When CaCu3AuAl8 (C2/m) is calculated with DFT (r2SCAN) (remark: doubtful: the cell and its end members may not have kept one structure), the CaCu4Al8–CaAu4Al8 mixing energy (I4/mmm endmembers as reference) is -8.052 meV atom⁻¹.